[MACE-MPA-0 (machine-learned potential)] BiSbSe₂Te, 2D slab: E_f = -0.3 eV per atom